Calculated properties

formula & symmetry & case & method & remark & result \\
\hline
CaAl2SiO6 & Cc & Al on Si's site & r2SCAN with HSE06 band edges & further charges may be stable & no-phonon line energy for electron trapping by the defect in charge state 0 4.96 eV; structural relaxation energy after a defect of charge 0 captures an electron 1.28 eV; avg. phonon energy (e⁻ capture at q = 0) 72 meV; lower bound on the Huang–Rhys factor S for electron capture in charge state 0 17.7; classical ΔE_b for nonradiative electron capture at charge 0 2.63 eV; peak emission energy E_em for electron capture at charge 0 (if radiative) 3.67 eV \\
ZnSr₂P₂ & #36 & antisite zinc on the phosphorus sublattice, site 4a at 0 0.17 0.72 & r2SCAN+rVV10 with HSE06 band edges & further charges may be stable & no-phonon line energy for electron trapping by the defect in charge state +1 0.91 eV; structural relaxation energy after a defect of charge +1 captures an electron 0.36 eV; avg. phonon energy (e⁻ capture at q = +1) 16 meV; lower bound on the Huang–Rhys factor S for electron capture in charge state +1 22.2; classical ΔE_b for nonradiative electron capture at charge +1 0.22 eV; peak emission energy E_em for electron capture at charge +1 (if radiative) 0.56 eV \\
CuSrTeF & #129 & tellurium vacancy & r2SCAN with HSE06 band edges & further charges may be stable & ZPL for capture of a valence-band hole (initial charge state -1) 1.82 eV; relaxation energy for hole capture in charge state -1 0.53 eV; mean phonon energy of the q → q + 1 hole-capture transition with q = -1 12 meV; lower bound on the Huang–Rhys factor S for hole capture in charge state -1 43.8; classical NMP hole-capture barrier (initial charge state -1) 0.79 eV; luminescence peak if a centre of charge -1 captures a hole radiatively 1.29 eV \\
ordered Mg₀.₅Zn₀.₅Se & #160 & nitrogen-on-selenium substitution, site 3a at 0 0 0.62 & r2SCAN+rVV10 with HSE06 band edges & further charges may be stable & no-phonon line energy for electron trapping by the defect in charge state 0 2.22 eV; structural relaxation energy after a defect of charge 0 captures an electron 0.60 eV; avg. phonon energy (e⁻ capture at q = 0) 17 meV; lower bound on the Huang–Rhys factor S for electron capture in charge state 0 35.4; classical ΔE_b for nonradiative electron capture at charge 0 1.08 eV; peak emission energy E_em for electron capture at charge 0 (if radiative) 1.61 eV \\